Computed values

| crystal | case | method | remark | largest barrier from a minimum on the path itself [eV] |
|---|---|---|---|---|
| amorphous Al2O3 with 7.2 OH per nm² | reaction CHO2* + H* → H2 + CO2* at a full inhibitor layer of HCOOH (bound by HCOOH + OH* → CHO2* + H2O; 4.5 per nm²), 1.11 nm² cell | rev-vdW-DF2//r2SCAN+rVV10 | r2SCAN+rVV10 missed its lab check on layers' densities and losses; one patch of a glass that a learned potential made; the slab has a lower form | 1.94 |
| bare Cu(111) surface | reaction C4H9S* + NH3 → BuSH + NH2* at a full inhibitor layer of butanethiol (bound by BuSH → C4H9S* + ½ H2; 6.1 per nm²), supercell area of 1.48 nm² | RPBE//r2SCAN+rVV10 | r2SCAN+rVV10 missed its lab check on layers' densities and losses; a higher saddle may lie on the way; other bonds change too | 0.97 |